a free-standing (101) film of 3 cation layers cut from monoclinic (P21/c) Hf0.5Zr0.5O2, Hf and Zr in alternate planes, bare
functional: LDA on r2SCAN+rVV10 geometries
remark: not checked against measurements; the film left that phase as it relaxed, and what it became depends on the search
magnitude of the vacuum potential step across the slab: 0.09 eV